Computed values

rock-salt CsI, -1.5% (001) biaxial strain by PBE+D3(BJ) -> energy relative to the unstrained structure 2.439 meV per atom, average in-plane stress (tensile positive) -0.476 GPa
ordered Zr<sub>0.25</sub>Ti<sub>0.75</sub>O<sub>2</sub> [Pm], uniaxially strained by -1% along [100] by PET-OMat-S (machine-learned potential) -> energy relative to the unstrained structure 0.242 meV per atom, uniaxial stress (tension positive) -0.373 GPa
4H-Ge [P6<sub>3</sub>/mmc], +1.2% (0001) biaxial strain by Tersoff (force field) -> energy relative to the unstrained structure 3.664 meV per atom, average in-plane stress (tensile positive) 2.117 GPa
ordered Cd<sub>0.75</sub>Zn<sub>0.25</sub>S [P-43m], sheared by +4.5% between the [001] and [110] axes by Stillinger-Weber (force field) -> energy relative to the unstrained structure 6.411 meV per atom, shear stress 1.936 GPa
rammelsbergite (NiAs<sub>2</sub>) [Pnnm], +2.4% (001) biaxial strain by MACE-MPA-0 (machine-learned potential) -> energy relative to the unstrained structure 7.380 meV per atom, average in-plane stress (tensile positive) 2.733 GPa
La<sub>2</sub>NiS<sub>4</sub> [I4/mmm], uniaxially strained by -1% along [001] by MACE-MPA-0 (machine-learned potential) -> energy relative to the unstrained structure 0.916 meV per atom, uniaxial stress (tension positive) -1.288 GPa
HfSiO<sub>4</sub> [Cmmm], uniaxially strained by +0.75% along [001] by DFT (PBE) -> energy relative to the unstrained structure 0.574 meV per atom, uniaxial stress (tension positive) 2.581 GPa
o-HfO<sub>2</sub> [Pca2<sub>1</sub>], +3% (001) biaxial strain by CHGNet 0.3.0 (machine-learned potential) (remark: doubtful) -> energy relative to the unstrained structure 12.73 meV per atom, average in-plane stress (tensile positive) 0.524 GPa
GaAlAsSb [Pmm2], -3% biaxial strain in the (001) plane by SevenNet-0+D3(BJ) (machine-learned potential) -> energy relative to the unstrained structure 9.904 meV per atom, average in-plane stress (tensile positive) -2.112 GPa
Hg3AsSe4I [P63mc], +2.25% shear strain between [1-100] and [11-20] by PBE+D3(BJ) -> energy relative to the unstrained structure 0.863 meV per atom, shear stress 0.433 GPa
rhombohedral LaAlO<sub>3</sub> [R-3c], +1% (11-20) biaxial strain by CHGNet 0.3.0+D3(BJ) (machine-learned potential) -> energy relative to the unstrained structure 2.163 meV per atom, average in-plane stress (tensile positive) 3.230 GPa
ordered BiTe<sub>0.5</sub>Se<sub>0.5</sub> [P3m1], (0001) biaxial strain, ε<sub>∥</sub> = +2.25%, ε<sub>⊥</sub> = 0 by revPBE+D3(BJ) -> energy relative to the unstrained structure 10.01 meV per atom, average in-plane stress (tensile positive) 2.232 GPa
cubic BaSnO<sub>3</sub>, (110) biaxial strain, ε<sub>∥</sub> = +2.4%, ε<sub>⊥</sub> = 0 by DFT (PBE) -> energy relative to the unstrained structure 15.47 meV per atom, average in-plane stress (tensile positive) 6.726 GPa
ordered Si<sub>0.5</sub>Ge<sub>0.5</sub>C<sub>7</sub> [Imm2], +1.5% (100) biaxial strain by CHGNet 0.3.0 (machine-learned potential) -> energy relative to the unstrained structure 7.011 meV per atom, average in-plane stress (tensile positive) 10.38 GPa
NbZr<sub>2</sub>O<sub>6</sub> [P-3m1], +2.4% (0001) biaxial strain by DFT (r2SCAN) -> energy relative to the unstrained structure 10.56 meV per atom, average in-plane stress (tensile positive) 6.499 GPa
ordered Al<sub>0.5</sub>Ga<sub>0.5</sub>N [P3m1], -1% (11-20) biaxial strain by DFT (r2SCAN) -> energy relative to the unstrained structure 2.870 meV per atom, average in-plane stress (tensile positive) -4.235 GPa
CoNiAl2 [P4/mmm], +1% biaxial strain in the (001) plane by PET-OMat-S (machine-learned potential) -> energy relative to the unstrained structure 0.636 meV per atom, average in-plane stress (tensile positive) 0.898 GPa
Ge3Si [R3m], -2.25% biaxial strain in the (0001) plane by DFT (PBEsol) -> energy relative to the unstrained structure 13.68 meV per atom, average in-plane stress (tensile positive) -4.485 GPa
MoSSe [P-3m1], -4.5% biaxial strain in the (0001) plane, other dimensions held by MACE-MPA-0+D3(BJ) (machine-learned potential) -> energy relative to the unstrained structure 80.56 meV per atom, average in-plane stress (tensile positive) -16.79 GPa
TiSiC<sub>2</sub> [P6<sub>3</sub>mc], +3% (0001) biaxial strain by DFT (PBEsol) -> energy relative to the unstrained structure 19.04 meV per atom, average in-plane stress (tensile positive) 8.871 GPa
ZrNbN<sub>2</sub> [Imma], uniaxially strained by -0.5% along [100] by PET-OMat-S (machine-learned potential) -> energy relative to the unstrained structure 0.203 meV per atom, uniaxial stress (tension positive) -1.108 GPa
quartz (SiO<sub>2</sub>) [P3<sub>2</sub>21], -1% (0001) biaxial strain by DFT (PBE) -> energy relative to the unstrained structure 0.984 meV per atom, average in-plane stress (tensile positive) -0.793 GPa
PbSe [Cmcm], -1.2% uniaxial strain along [100] by DFT (LDA) -> energy relative to the unstrained structure 0.673 meV per atom, uniaxial stress (tension positive) -0.659 GPa
Na2LiSbO4 [P-6m2], +1% biaxial strain in the (0001) plane, other dimensions held by DFT (PBEsol) -> energy relative to the unstrained structure 1.376 meV per atom, average in-plane stress (tensile positive) 2.000 GPa
Ag<sub>5</sub>NiSn<sub>2</sub> [Pmm2], uniaxially strained by +2.4% along [001] by LAK (remark: doubtful) -> energy relative to the unstrained structure 2.113 meV per atom
Fe3Co2 [Fmmm], +1% biaxial strain in the (100) plane by MACE-MPA-0 (machine-learned potential) -> energy relative to the unstrained structure 1.349 meV per atom, average in-plane stress (tensile positive) 1.884 GPa
10H-ZnS, uniaxially strained by -1.2% along [0001] by DFT (PBE) -> energy relative to the unstrained structure 1.037 meV per atom, uniaxial stress (tension positive) -1.372 GPa
ordered LiCl<sub>0.75</sub>Br<sub>0.25</sub> [C2/m], (010) biaxial strain, ε<sub>∥</sub> = +2.4%, ε<sub>⊥</sub> = 0 by DFT (PBEsol) -> energy relative to the unstrained structure 4.182 meV per atom, average in-plane stress (tensile positive) 1.719 GPa
Fe6PtNi [P4/mmm], +0.75% uniaxial strain along [110] by EAM (force field) (remark: doubtful: it relaxed to a cell whose proportions differ from the given one's by over 8%) -> energy relative to the unstrained structure 0.238 meV per atom, uniaxial stress (tension positive) 0.885 GPa
BaAlSiH [P3m1], +3% biaxial strain in the (10-10) plane by PBEsol+D3(BJ) -> energy relative to the unstrained structure 11.84 meV per atom, average in-plane stress (tensile positive) 3.058 GPa
ordered Sn<sub>0.5</sub>Si<sub>0.5</sub>O<sub>2</sub> [Cmmm], +1.5% (001) biaxial strain by PBEsol+D3(BJ) -> energy relative to the unstrained structure 5.625 meV per atom, average in-plane stress (tensile positive) 5.825 GPa
1T-HfS<sub>2</sub> [P-3m1], (0001) biaxial strain, ε<sub>∥</sub> = +1%, ε<sub>⊥</sub> = 0 by PBE+D3(BJ) -> energy relative to the unstrained structure 1.712 meV per atom, average in-plane stress (tensile positive) 1.665 GPa